DFT results

PBE0-D3(BJ)/SMD//B3LYP-D4 gives the aqueous cleavage of the Si-O bond of Si(OSiH3)2F-OSiH3 (a cluster model of SiO2) by HO2⁻ (keeping its O-O bond) (3 further explicit waters, etchant at 1 mol/L, associative path) (remark: this method missed its lab check; the change with temperature is unreliable) a common logarithm of the transition-state theory (TST) rate per bond per second in 1 molar etchant at 80 °C of 3.2.